Na6ZrO5 (space group I4mm) was studied in HSE06, where its computed smallest valence-to-conduction band separation at the same k-point equals 4.12 eV and its computed band-gap energy (incl. SOC) equals 4.12 eV.

Y3Ga8 (space group C2/m) was studied in r2SCAN, where its average Y Bader charge equals 1.62 e and its average Ga Bader charge equals -0.61 e.

La5Al2Te2 (space group Cmce) was studied in r2SCAN+rVV10, where its plasma frequency equals 1.59 eV, its Fermi-surface rms average of v_F equals 2.15 ×10⁵ m/s, its ρλ equals 45.1 ×10⁻¹⁶ Ω m², its min. plasma freq. equals 1.37 eV, its Drude plasma energy (maximum over directions) equals 1.77 eV and its ρλ product along the best axis equals 38.6 ×10⁻¹⁶ Ω m².

Within r2SCAN, KCu2P (space group I41/amd) is found to have a m_h* (ab plane) of 0.37 m0 and a m*_h,∥c of 1.2 m0.

Within r2SCAN, Cu10Zn (space group C2/m) is found to have a reflectivity (450 nm) of 57 %, a reflectivity (550 nm) of 68 %, a reflectivity (633 nm) of 77 % and a reflectivity (650 nm) of 81 %.

CuGa (space group P6/mmm) was studied in r2SCAN, where its closest Cu–Cu contact distance equals 2.50 Å and its first-neighbor distance r(Cu–Ga) equals 2.50 Å.

Within r2SCAN, Ca3IrN3 (space group Cmcm) is found to have a real permittivity ε′ at 633 nm of 3.1 and an imaginary part of the dielectric function at 633 nm of 3.6.

Cr5Rh6Si (space group Immm) was studied in r2SCAN, where its first-neighbor distance r(Rh–Si) equals 2.46 Å, its first-neighbor distance r(Cr–Rh) equals 2.55 Å and its closest Cr–Cr contact distance equals 2.66 Å.

LiGdMnO3 (space group Cmcm) was studied in r2SCAN+U, where its effective density of states at the valence band edge at 300 K equals 9.5e+19 cm⁻³, its ΔE to next VB (same spin) equals 0.08 eV and its energy offset to the valence-band maximum of the other spin channel equals 0.49 eV.

CrSiPO (space group P4/nmm) was studied in r2SCAN, where its mean atomic volume equals 16.3 Å³ per atom.

LiBrO4·H2O (space group C2/c) was studied in r2SCAN, where its first-neighbor distance r(H–O) equals 0.97 Å, its first-neighbor distance r(Br–O) equals 1.62 Å and its first-neighbor distance r(Li–O) equals 2.08 Å.

Within r2SCAN+rVV10 shifted to the HSE06 gap, ScCl3·6H2O (space group P21/c) is found to have a direct absorption edge (α = 1 μm⁻¹) of 6.22 eV, a computed absorption threshold measured from the band-gap energy of 0.01 eV, a direct absorption edge (α = 10 μm⁻¹) of 6.25 eV, an absorption coefficient at 589 nm from direct transitions of 0.00 per μm and an ideal solar cell efficiency η (thickness L = 0.5 μm, direct absorption) of 0.0 %.

C15H16O5 (space group P-1) was studied in r2SCAN+rVV10, where its E_f equals -0.33 eV/atom.

MgGa2TeS6 (space group C2/c) was studied in r2SCAN, where its C44 equals 29.5 GPa, its C55 equals 23.2 GPa, its C66 equals 24.6 GPa, its C15 equals -0.7 GPa, its C25 equals -2.7 GPa and its C35 equals -0.6 GPa.

SrTiAsF (space group P4/nmm) was studied in HSE06, where its computed band gap equals 0.00 eV.

Li4ScNp3S8 (space group R-3m) was studied in r2SCAN, where its magnetization equals 0.42 T.